DFT results

Crystal; Space group; Case; Theory; Remark; Result; experiment
Zn6TiO8; Fm-3m; -; MS0; -; volume per atom 11 Å³/atom; -
Ti6PdSn; Pm-3; -; PBEsol; -; E_f -0.4 eV atom⁻¹; -
Ca3SeC3; P-6m2; -; mBJ; doubtful; effective mass of electrons 1.65 m_0; -
Cs2BaCaZnSe4; Cm; +3% biaxial strain in the (010) plane; HSE06; -; calculated min. direct gap 2.505 eV; -
MgSe; Pmmn; -; HSE06; -; calculated min. direct gap 3.622 eV; MgSe (zinc blende, F-43m): band gap 4.05 eV (300 K)
W2ZnSe4; Fd-3m; -; PBEsol; -; E_f 0.0 eV atom⁻¹; -
CsSrTlCl6; P312; -; PBEsol; -; bulk elastic modulus 12 GPa; -
LiCdInSe3; Cm; biaxial ε_∥ = +1.2%, (001) plane; M05-2X; -; calculated E_g 4.3 eV; -
K3InBr4; I4/mmm; -; MN15-L; -; effective mass of electrons 0.45 m_0; -
NaZn2GaO4; I-42m; -1% biaxial strain in the (110) plane; PBEsol; -; volume per atom 12 Å³/atom; -
Hg3Zn3Se4Te2; Cm; -; PET-OMat-S+D3(BJ) (machine-learned potential); -; bulk elastic modulus 49 GPa; -
SrZn2SiAs; I4mm; -; HSE12s; -; volume per atom 21 Å³/atom; -